First-principles data

Calculations on an M-phase (P21/c) ZrO2 (110) film with 8 layers of metal ions and vacuum on both sides (NH3 adsorbed on both faces, 3 per 39 Å² on each) with r2SCAN+rVV10 (remark: not checked against measurements) yield an eff. coordination no., cation layer 1 from the surface, avg. of both faces of 6.3, an eff. coordination no., cation layer 2 from the surface, avg. of both faces of 6.8, an eff. coordination no., cation layer 3 from the surface, avg. of both faces of 6.7 and an eff. coordination no., cation layer 4 from the surface, avg. of both faces of 6.7.
Calculations on an M-phase (P21/c) HfO2 (111) film with 5 layers of metal ions and vacuum on both sides (49 Å² surface cell, 2 × (one O swapped for 2 F) on each of the top and bottom faces) with r2SCAN+rVV10 (remark: not checked against measurements) yield an eff. coordination no., cation layer 1 from the surface, avg. of both faces of 6.0, an eff. coordination no., cation layer 2 from the surface, avg. of both faces of 6.7 and an eff. coordination no., cation layer 3 from the surface, avg. of both faces of 6.8.
Calculations on a free-standing (010) film of 7 cation layers cut from polar orthorhombic (Pca21) Hf0.5Zr0.5O2 (polar axis c, Hf and Zr in alternate planes, bare) with r2SCAN+rVV10 (remark: not checked against measurements) yield a cation layer 1 effective coordination number (layers numbered from the higher-vacuum-level side) of 4.9, a cation layer 2 effective coordination number (layers numbered from the higher-vacuum-level side) of 6.3, a cation layer 3 effective coordination number (layers numbered from the higher-vacuum-level side) of 6.2, a cation layer 4 effective coordination number (layers numbered from the higher-vacuum-level side) of 6.8, a cation layer 5 effective coordination number (layers numbered from the higher-vacuum-level side) of 6.8 and a cation layer 6 effective coordination number (layers numbered from the higher-vacuum-level side) of 6.8.